Computed values

| crystal | space group | theory | mean density of states in a window of roughly ±0.2 eV centred on EF [states/eV per atom] |
|---|---|---|---|
| trigonal Au2Pd3Mg | P-3m1, #164 | HSEsol | 0.167 |